Simulation summary

Calculations on CdHgSTe (R3m) with PET-OMAD-S (machine-learned potential) yield a shear modulus (Hill average) of 12.69 GPa, a Young's modulus (Hill average) of 34.87 GPa, an elastic constant C11 of 67.71 GPa, an elastic constant C12 of 34.97 GPa, an elastic constant C13 of 31.79 GPa and an elastic constant C33 of 81.28 GPa.